With r2SCAN+SOC, we obtain for CsLiMoBr6 (#5) an orbital moments (spins along [0.46 0 1], Mo) of -0.126 μB and an orbital moments (spins along b, Mo) of -0.110 μB.
Calculations on MoCr2 (#63) with r²SCAN yield a magnetic moment of 0.00 μB/atom.